Crystal  Space group  Case  Method  Net magnetic moment [μB per atom]
Co<sub>2</sub>NiGa  P4/mmm  -  r2SCAN  0.8
wurtz-kesterite Ag<sub>2</sub>FeSiS<sub>4</sub>  -  +−+− spin arrangement  LDA  0.0
Na<sub>2</sub>IrF<sub>6</sub>  P-31m  at p = 5 GPa  SOGGA  0.1
Co<sub>2</sub>RuNi<sub>2</sub>Al<sub>5</sub>  P4mm  -  AM05+SOC  0.0
MnFeCo<sub>2</sub>Ni  Fmm2  -  PBEsol  1.5
VCo<sub>2</sub>Ge  Fm-3m  -  HSE12s  1.2
NiV<sub>2</sub>S<sub>4</sub>  C2/m  with the lattice vectors of NiAl<sub>2</sub>S<sub>4</sub>  PBEsol+SOC  0.0
RuTi<sub>2</sub>O<sub>6</sub>  P312  -  mBEEF  0.2